First-principles data

Q: What does r²SCAN give for PdNiSi2 (#26)?
A: The bulk modulus B is 172 GPa.

Q: What does Boltzmann equation in r²SCAN, with Tl's mass set to 114.8 give for Mo9Ag2Tl2Se11 (#15) (temperature: 300, mass of: Tl, mass: 114.8)?
A: The r²SCAN BTE mode-averaged phonon linewidth normalized by frequency at 300 K with mass substitution on one element is 4.88 %, the off-diagonal share of the phonon thermal conductivity at 300 K from r2SCAN Boltzmann transport with one atomic species assigned a different mass is 57.97 %, the relative weight of four-phonon processes in the scattering of heat-conducting phonons at 300 K after changing the mass of one atomic species (r2SCAN Boltzmann transport) is 24.4 % and the mean free path Λ50 at which the normalized cumulative κ_lat reaches 0.5 (r²SCAN BTE, one element's mass modified, T = 300 K) is 1.9 nm.